An O atom (neighbours Zn at 1.88 Å (which has 3 O), Zn at 1.99 Å (4 O), In at 2.22 Å (5 O), In at 2.39 Å (6 O); 2.98 Å from the defect) at an O vacancy (charge +2; the missing O was bonded to 1 Ga and 2 Zn; nearest metals Zn at 2.1 Å, Zn at 2.3 Å, Ga at 2.9 Å, Zn at 3.1 Å and Zn at 3.2 Å) in amorphous 1:1:4 indium-gallium-zinc oxide (1 eV broadening, energy scale calibrated to ZnO's measured peak) was studied in r²SCAN with half a core hole (remark: such values missed their lab check; a learned potential made the glass), where its E$_{onset}$ (O K-edge, σ = 0.25 Mb) equals 531.56 eV, its center of mass of the O K-edge XAS spectrum between 528 and 548 eV equals 538.26 eV, its O K-edge NEXAFS peak position (1st of 3) equals 533.6 eV, its energy position of oxygen K-edge XANES peak 2 of 3 equals 537.5 eV and its O K-edge photoabsorption peak location (no. 3 of 3) equals 544.6 eV.

Within r²SCAN with half a core hole, an O atom (neighbours Zn at 2.00 Å (which has 4 O), Zn at 2.03 Å (5 O), In at 2.13 Å (5 O), In at 2.19 Å (5 O)) in amorphous indium zinc oxide with an atomic In:Zn ratio of 1:2 (defect-free, quenched sample 3, 1 eV broadening, energy scale calibrated to ZnO's measured peak) (remark: such values missed their lab check; a learned potential made the glass) is found to have an E$_{onset}$ (O K-edge, σ = 0.25 Mb) of 531.37 eV, a center of mass of the O K-edge XAS spectrum between 528 and 548 eV of 538.81 eV, an O K-edge NEXAFS peak position (1st of 3) of 533.5 eV, an energy position of oxygen K-edge XANES peak 2 of 3 of 538.8 eV and an O K-edge photoabsorption peak location (no. 3 of 3) of 545.8 eV.

Within r²SCAN with a full core hole, an O atom (neighbours Ga at 1.82 Å (which has 4 O), Ga at 1.83 Å (4 O), Zn at 2.02 Å (5 O)) in amorphous gallium zinc oxide with an atomic Ga:Zn ratio of 5:1 (defect-free, quenched sample 3, 1 eV broadening, energy scale calibrated to ZnO's measured peak) (remark: such values missed their lab check; a learned potential made the glass) is found to have an E$_{onset}$ (O K-edge, σ = 0.25 Mb) of 532.80 eV, a center of mass of the O K-edge XAS spectrum between 528 and 548 eV of 538.51 eV and an O K-edge XAS peak position (only peak) of 534.6 eV.

An O atom (neighbours Ga at 1.85 Å (which has 4 O), Zn at 1.98 Å (4 O), Zn at 1.98 Å (4 O), Zn at 2.33 Å (5 O)) in amorphous gallium zinc oxide with an atomic Ga:Zn ratio of 1:5 (defect-free, quenched sample 7, 1 eV broadening, energy scale calibrated to ZnO's measured peak) was studied in r²SCAN with a full core hole (remark: such values missed their lab check; a learned potential made the glass), where its E$_{onset}$ (O K-edge, σ = 0.25 Mb) equals 532.25 eV, its center of mass of the O K-edge XAS spectrum between 528 and 548 eV equals 538.53 eV, its O K-edge NEXAFS peak position (1st of 2) equals 535.8 eV and its energy position of oxygen K-edge XANES peak 2 of 2 equals 544.8 eV.

An O atom (neighbours Zn at 1.96 Å (which has 4 O), Zn at 1.98 Å (4 O), Zn at 2.01 Å (5 O), In at 2.13 Å (5 O)) in amorphous 5:1:6 indium-gallium-zinc oxide (defect-free, quenched sample 6, 1 eV broadening, energy scale calibrated to ZnO's measured peak) was studied in r²SCAN with a full core hole (remark: such values missed their lab check; a learned potential made the glass), where its E$_{onset}$ (O K-edge, σ = 0.25 Mb) equals 532.12 eV, its center of mass of the O K-edge XAS spectrum between 528 and 548 eV equals 538.48 eV, its O K-edge NEXAFS peak position (1st of 3) equals 534.7 eV, its energy position of oxygen K-edge XANES peak 2 of 3 equals 537.3 eV and its O K-edge photoabsorption peak location (no. 3 of 3) equals 544.5 eV.

Within r²SCAN with a full core hole, an O atom (neighbours Ga at 1.82 Å (which has 4 O), In at 2.07 Å (5 O), In at 2.19 Å (6 O)) in amorphous 5:1:3 indium-gallium-zinc oxide (defect-free, quenched sample 5, 1 eV broadening, energy scale calibrated to ZnO's measured peak) (remark: such values missed their lab check; a learned potential made the glass) is found to have an E$_{onset}$ (O K-edge, σ = 0.25 Mb) of 531.99 eV, a center of mass of the O K-edge XAS spectrum between 528 and 548 eV of 538.84 eV, an O K-edge NEXAFS peak position (1st of 4) of 533.9 eV, an energy position of oxygen K-edge XANES peak 2 of 4 of 536.9 eV, an O K-edge photoabsorption peak location (no. 3 of 4) of 539.8 eV and an energy of the 4th of 4 peaks in the oxygen K-edge X-ray absorption spectrum of 543.4 eV.

Within LAK with a full core hole on r²SCAN geometries, an O atom (of a hydroxyl; neighbours Zn at 1.99 Å (which has 4 O), Zn at 2.07 Å (4 O), In at 2.17 Å (5 O); H at 1.022 Å; 1.02 Å from the defect) at interstitial H (charge +1; as a hydroxyl; nearest metals Zn at 2.4 Å, Zn at 2.5 Å, Zn at 2.5 Å, Zn at 2.6 Å and In at 2.7 Å) in amorphous In-Zn oxide (In:Zn = 1:5) (1 eV broadening, energy scale calibrated to ZnO's measured peak) (remark: such values missed their lab check; a learned potential made the glass) is found to have an E$_{onset}$ (O K-edge, σ = 0.25 Mb) of 533.15 eV, a center of mass of the O K-edge XAS spectrum between 528 and 548 eV of 539.80 eV, an O K-edge NEXAFS peak position (1st of 3) of 535.1 eV, an energy position of oxygen K-edge XANES peak 2 of 3 of 539.6 eV and an O K-edge photoabsorption peak location (no. 3 of 3) of 545.2 eV.

An O atom (neighbours Ga at 1.94 Å (which has 4 O), Ga at 1.96 Å (4 O), Ga at 1.99 Å (4 O)) in amorphous gallium zinc oxide with an atomic Ga:Zn ratio of 2:1 (defect-free, quenched sample 3, 1 eV broadening, energy scale calibrated to ZnO's measured peak) was studied in r²SCAN with a full core hole (remark: such values missed their lab check; a learned potential made the glass), where its E$_{onset}$ (O K-edge, σ = 0.25 Mb) equals 533.02 eV, its center of mass of the O K-edge XAS spectrum between 528 and 548 eV equals 538.31 eV, its O K-edge NEXAFS peak position (1st of 2) equals 534.5 eV and its energy position of oxygen K-edge XANES peak 2 of 2 equals 538.4 eV.

Within LAK with a full core hole on r²SCAN geometries, an O atom (neighbours Ga at 1.81 Å (which has 4 O), Zn at 2.05 Å (4 O), In at 2.16 Å (6 O)) in amorphous 2:1:3 indium-gallium-zinc oxide (defect-free, quenched sample 5, 1 eV broadening, energy scale calibrated to ZnO's measured peak) (remark: such values missed their lab check; a learned potential made the glass) is found to have an E$_{onset}$ (O K-edge, σ = 0.25 Mb) of 531.63 eV, a center of mass of the O K-edge XAS spectrum between 528 and 548 eV of 538.35 eV, an O K-edge NEXAFS peak position (1st of 2) of 534.1 eV and an energy position of oxygen K-edge XANES peak 2 of 2 of 535.8 eV.

Within r²SCAN with half a core hole, an O atom (neighbours Zn at 2.05 Å (which has 4 O), In at 2.06 Å (4 O), In at 2.16 Å (6 O), In at 2.24 Å (5 O)) in amorphous In-Zn oxide (In:Zn = 2:1) (defect-free, quenched sample 1, 1 eV broadening, energy scale calibrated to ZnO's measured peak) (remark: such values missed their lab check; a learned potential made the glass) is found to have an E$_{onset}$ (O K-edge, σ = 0.25 Mb) of 531.43 eV, a center of mass of the O K-edge XAS spectrum between 528 and 548 eV of 538.55 eV, an O K-edge NEXAFS peak position (1st of 3) of 532.7 eV, an energy position of oxygen K-edge XANES peak 2 of 3 of 534.9 eV and an O K-edge photoabsorption peak location (no. 3 of 3) of 538.4 eV.

An O atom (neighbours Zn at 1.83 Å (which has 3 O), Ga at 1.86 Å (4 O), Ga at 1.91 Å (4 O); 3.4 Å from the defect) at an O vacancy (charge +2; the missing O was bonded to 2 In and 2 Zn; nearest metals Zn at 1.8 Å, In at 2.3 Å, In at 2.3 Å, Zn at 2.8 Å and Ga at 3.3 Å) in amorphous 1:1:2 indium-gallium-zinc oxide (1 eV broadening, energy scale calibrated to ZnO's measured peak) was studied in r²SCAN with a full core hole (remark: such values missed their lab check; a learned potential made the glass), where its E$_{onset}$ (O K-edge, σ = 0.25 Mb) equals 532.39 eV, its center of mass of the O K-edge XAS spectrum between 528 and 548 eV equals 538.99 eV, its O K-edge NEXAFS peak position (1st of 2) equals 537.0 eV and its energy position of oxygen K-edge XANES peak 2 of 2 equals 538.9 eV.

Within r²SCAN with a full core hole, an O atom (neighbours In at 2.04 Å (which has 5 O), In at 2.10 Å (6 O), In at 2.11 Å (6 O)) in amorphous indium gallium oxide with an atomic In:Ga ratio of 1:1 (defect-free, quenched sample 5, 1 eV broadening, energy scale calibrated to ZnO's measured peak) (remark: such values missed their lab check; a learned potential made the glass) is found to have an E$_{onset}$ (O K-edge, σ = 0.25 Mb) of 531.62 eV, a center of mass of the O K-edge XAS spectrum between 528 and 548 eV of 538.35 eV, an O K-edge NEXAFS peak position (1st of 3) of 533.2 eV, an energy position of oxygen K-edge XANES peak 2 of 3 of 538.0 eV and an O K-edge photoabsorption peak location (no. 3 of 3) of 546.2 eV.

An O atom (neighbours Ga at 1.86 Å (which has 4 O), In at 2.10 Å (5 O), Zn at 2.12 Å (4 O), In at 2.53 Å (6 O)) in amorphous 2:1:1 indium-gallium-zinc oxide (defect-free, quenched sample 6, 1 eV broadening, energy scale calibrated to ZnO's measured peak) was studied in r²SCAN with half a core hole (remark: such values missed their lab check; a learned potential made the glass), where its E$_{onset}$ (O K-edge, σ = 0.25 Mb) equals 531.45 eV, its center of mass of the O K-edge XAS spectrum between 528 and 548 eV equals 538.80 eV, its O K-edge NEXAFS peak position (1st of 4) equals 534.1 eV, its energy position of oxygen K-edge XANES peak 2 of 4 equals 535.7 eV, its O K-edge photoabsorption peak location (no. 3 of 4) equals 538.5 eV and its energy of the 4th of 4 peaks in the oxygen K-edge X-ray absorption spectrum equals 543.1 eV.

An O atom (neighbours Ga at 1.93 Å (which has 4 O), In at 2.04 Å (4 O), In at 2.20 Å (5 O), In at 2.50 Å (5 O); 2.03 Å from the defect) at an O vacancy (charge +2; the missing O was bonded to 1 In, 1 Ga and 1 Zn; nearest metals Ga at 2.1 Å, Zn at 2.1 Å, In at 2.2 Å, Ga at 3.1 Å and Ga at 3.3 Å) in amorphous 3:2:1 indium-gallium-zinc oxide (1 eV broadening, energy scale calibrated to ZnO's measured peak) was studied in r²SCAN with half a core hole (remark: such values missed their lab check; a learned potential made the glass), where its E$_{onset}$ (O K-edge, σ = 0.25 Mb) equals 531.91 eV, its center of mass of the O K-edge XAS spectrum between 528 and 548 eV equals 538.70 eV, its O K-edge NEXAFS peak position (1st of 3) equals 533.6 eV, its energy position of oxygen K-edge XANES peak 2 of 3 equals 537.3 eV and its O K-edge photoabsorption peak location (no. 3 of 3) equals 543.1 eV.

An O atom (of a hydroxyl; neighbours In at 2.23 Å (which has 6 O), In at 2.26 Å (5 O), In at 2.28 Å (5 O); H at 0.984 Å; 0.98 Å from the defect) at interstitial H (charge +1; as a hydroxyl; nearest metals In at 2.4 Å, In at 2.6 Å, Zn at 2.8 Å, In at 2.8 Å and In at 2.8 Å) in amorphous indium zinc oxide with an atomic In:Zn ratio of 5:1 (1 eV broadening, energy scale calibrated to ZnO's measured peak) was studied in r²SCAN with half a core hole (remark: such values missed their lab check; a learned potential made the glass), where its E$_{onset}$ (O K-edge, σ = 0.25 Mb) equals 533.43 eV, its center of mass of the O K-edge XAS spectrum between 528 and 548 eV equals 539.79 eV, its O K-edge NEXAFS peak position (1st of 3) equals 536.5 eV, its energy position of oxygen K-edge XANES peak 2 of 3 equals 538.7 eV and its O K-edge photoabsorption peak location (no. 3 of 3) equals 540.3 eV.

An O atom (neighbours Ga at 1.83 Å (which has 4 O), Ga at 1.84 Å (4 O), In at 2.17 Å (5 O)) in a-InGaZnO$_4$ model prepared by cooling at 270 K/ps (defect-free, quenched sample 6, 1 eV broadening, energy scale calibrated to ZnO's measured peak) was studied in r²SCAN with a full core hole (remark: such values missed their lab check; a learned potential made the glass), where its E$_{onset}$ (O K-edge, σ = 0.25 Mb) equals 532.56 eV, its center of mass of the O K-edge XAS spectrum between 528 and 548 eV equals 538.60 eV, its O K-edge NEXAFS peak position (1st of 2) equals 534.5 eV and its energy position of oxygen K-edge XANES peak 2 of 2 equals 538.2 eV.

Within LAK with a full core hole on r²SCAN geometries, an O atom (neighbours Ga at 1.90 Å (which has 4 O), Zn at 1.96 Å (4 O), Zn at 2.02 Å (4 O), In at 2.42 Å (5 O)) in amorphous 2:1:2 indium-gallium-zinc oxide (defect-free, quenched sample 7, 1 eV broadening, energy scale calibrated to ZnO's measured peak) (remark: such values missed their lab check; a learned potential made the glass) is found to have an E$_{onset}$ (O K-edge, σ = 0.25 Mb) of 531.98 eV, a center of mass of the O K-edge XAS spectrum between 528 and 548 eV of 538.52 eV, an O K-edge NEXAFS peak position (1st of 4) of 534.3 eV, an energy position of oxygen K-edge XANES peak 2 of 4 of 537.8 eV, an O K-edge photoabsorption peak location (no. 3 of 4) of 544.9 eV and an energy of the 4th of 4 peaks in the oxygen K-edge X-ray absorption spectrum of 547.5 eV.

Within r²SCAN with half a core hole, an O atom (neighbours Ga at 1.89 Å (which has 5 O), Ga at 2.07 Å (5 O), In at 2.09 Å (5 O), In at 2.22 Å (6 O); 3.97 Å from the defect) at an O vacancy (charge +2; the missing O was bonded to 2 In and 1 Ga; nearest metals Ga at 2.1 Å, In at 2.4 Å, In at 2.7 Å, Ga at 3.0 Å and Ga at 3.4 Å) in amorphous In-Ga oxide (In:Ga = 1:2) (1 eV broadening, energy scale calibrated to ZnO's measured peak) (remark: such values missed their lab check; a learned potential made the glass) is found to have an E$_{onset}$ (O K-edge, σ = 0.25 Mb) of 531.65 eV, a center of mass of the O K-edge XAS spectrum between 528 and 548 eV of 539.44 eV, an O K-edge NEXAFS peak position (1st of 3) of 534.8 eV, an energy position of oxygen K-edge XANES peak 2 of 3 of 542.3 eV and an O K-edge photoabsorption peak location (no. 3 of 3) of 546.7 eV.

Within LAK with a full core hole on r²SCAN geometries, the mean spectrum of 8 random O atoms in amorphous Ga-Zn oxide (Ga:Zn = 1:1) (defect-free, quenched sample 7, 1 eV broadening, energy scale calibrated to ZnO's measured peak) (remark: such values missed their lab check; a learned potential made the glass) is found to have an E$_{onset}$ (O K-edge, σ = 0.25 Mb) of 532.32 eV, a center of mass of the O K-edge XAS spectrum between 528 and 548 eV of 538.61 eV and an O K-edge XAS peak position (only peak) of 534.7 eV.